Simulation summary

[LC-ωPBE] Ag2InAlTe4 (I-4), Pb substituting for In, 1 in 5 (remark: doubtful): calculated largest Eg near the Fermi energy = 4.418 eV, calculated electronic gap between occupied and empty levels = 4.418 eV
[hybrid DFT (HSE06)] rhombohedral In₂Ga₂Al₃N₇ (R3m), boron at the gallium position (site 1 of 2), 1 in 6: calculated largest Eg near the Fermi energy = 1.911 eV, calculated electronic gap between occupied and empty levels = 1.911 eV
[DFT-PBEsol] GeGa4Se7 (Pc), neutral Ga vacancy (site 1 of 4), 48-atom cell: calculated largest Eg near the Fermi energy = 1.141 eV, calculated electronic gap between occupied and empty levels = 0.000 eV
[PBE0-1/3] monoclinic CsAlTe₂ (C2/c), selenium at the tellurium position, 1 in 24: calculated largest Eg near the Fermi energy = 4.079 eV, calculated electronic gap between occupied and empty levels = 4.079 eV